DFT results

ordered AlP0.5As0.25Sb0.25 (Pmm2) / PBE / calculated E_g^dir 0.713 eV
hcp copper (P63/mmc) / PBEsol / C13 103.7 GPa / C33 299.6 GPa / C44 49.53 GPa
Rb4PtPdC4 (P-3m1), +1.5% biaxial strain in the (0001) plane / PBEsol / unit-cell parameter a 5.420 Å / lattice constant c 10.42 Å / theoretical density 4.330 g/cc / mean NN distance 2.173 Å / min. Pt–1NN distance 1.962 Å / largest Pt–ligand distance in the first coordination shell 1.962 Å
NiCoIn (P63/mmc) / revPBE / net magnetization 0.36 μB per atom